* amorphous Si₄₀C₄₄H₆₀ (SiC:H, [H] = 42 at.%), reaction Si-Si + HCl → Si-Cl + H-Si of one molecule with one Si-Si bond, at one 2.28 Å bond picked for a low transition state, with the attacked Si bonded to 2 C and 2 Si, and the leaving Si to 3 C and 1 Si at angles of 103°, 112° and 117° to the bond, with the molecule beside it, before it reacts: r2SCAN+rVV10 (remark: the glass is a bond-switching model) attacked-Si Bader charge 1.61 e, QTAIM charge of the leaving Si atom 1.80 e, QTAIM charge of the molecule's Cl atom -0.38 e, transferred-H Bader charge 0.33 e
* amorphous Si₄₂C₁₀O₆₄ cell representing H-free SiOC with 9 at.% C, reaction Si-C + H2O → Si-OH + H-C of one molecule with one Si-C bond, at one 2.05 Å bond picked for a low transition state, with the attacked Si bonded to 2 O and 2 C, and the leaving C to 4 Si at angles of 100°, 101° and 113° to the bond, before the molecule comes: r2SCAN+rVV10 (remark: the glass is a bond-switching model) attacked-Si Bader charge 2.95 e, QTAIM charge of the leaving C atom -2.66 e